With r2SCAN, we obtain for Li (interstitial) at the boundary between the Si₀.₅Ge₀.₅ layer and the underlying Si(111) (sheet concentration of 1.95×10¹⁴ atoms/cm²) (remark: the alloy is an ordered stand-in) an E(impurity at interface) − E(impurity in bulk Si) of -0.03 eV, a segregation energy from bulk Si₀.₅Ge₀.₅ of 0.01 eV and a partition energy ΔE_part (Si₀.₅Ge₀.₅ − Si) of -0.03 eV.
With r2SCAN, we obtain for P substituting for As at the Al₀.₂₅Ga₀.₇₅As/GaAs(001) heterointerface (sheet concentration of 0.78×10¹⁴ atoms/cm²) a segregation energy from bulk GaAs of -0.03 eV, a segregation energy from bulk Al₀.₂₅Ga₀.₇₅As of 0.00 eV and a change in band lineup (Al₀.₂₅Ga₀.₇₅As minus GaAs) of 0.00 eV.
With HSE06, we obtain for H as an interstitial at the interface of NiSi2(111) on Si(111), type B (1.95×10¹⁴ per cm²) (remark: another sort of site lies lower; an idealized interface; the same calculation in r2SCAN failed its lab check) an E(impurity at interface) − E(impurity in bulk Si) of -1.38 eV, a segregation energy from bulk NiSi₂ of -1.44 eV, a partition energy ΔE_part (NiSi₂ − Si) of 0.06 eV and a change in the conduction-band Schottky barrier with dopant segregation (doped − undoped) of -0.19 eV.
With r2SCAN, we obtain for W in place of Ti at the interface of Ti5Si3(0001) on Si(111) (1.95×10¹⁴ per cm²) (remark: the contact is strongly strained; an idealized interface; this method failed its lab check) a segregation energy from bulk Ti₅Si₃ of 0.10 eV.
With r2SCAN, we obtain for P substituting for Ge at the interface between GeO₂ and the Ge(001) substrate (sheet concentration of 1.55×10¹⁴ atoms/cm²) (remark: a nearly equal site gives another shift; an idealized interface; this method failed its lab check) an E(impurity at interface) − E(impurity in bulk Ge) of -1.53 eV and a ΔV_dopant (electron energy, GeO₂ − Ge) of -1.23 eV.
With r2SCAN, we obtain for C_Ge or C_Si at the Ge/Si₀.₂₅Ge₀.₇₅(001) heterointerface (sheet concentration of 1.59×10¹⁴ atoms/cm²) (remark: the alloy is an ordered stand-in) a segregation energy from bulk Si₀.₂₅Ge₀.₇₅ of -0.02 eV, an E(impurity at interface) − E(impurity in bulk Ge) of -0.13 eV, an energy of transfer from bulk Si₀.₂₅Ge₀.₇₅ to bulk germanium of 0.11 eV and a change in the band-edge discontinuities (germanium minus Si₀.₂₅Ge₀.₇₅) of -0.01 eV.
Calculations on B in place of Al or Ga at the interface of AlAs on GaAs(001) (1.56×10¹⁴ per cm²) with r2SCAN yield a segregation energy from bulk GaAs of 0.00 eV, a segregation energy from bulk AlAs of -0.18 eV, a ΔE for solute transfer (bulk GaAs → bulk AlAs) of 0.18 eV and a change in band lineup (AlAs minus GaAs) of -0.01 eV.
With r2SCAN, we obtain for niobium impurity on the Ti site at the C49 TiSi₂(010)/Si₀.₅Ge₀.₅(001) interface (sheet concentration of 0.81×10¹⁴ atoms/cm²) (remark: an idealized interface; this method failed its lab check) an energy change on moving the dopant from bulk C49-TiSi₂ to the interface of -0.33 eV and a change in the conduction-band Schottky barrier with dopant segregation (doped − undoped) of 0.01 eV.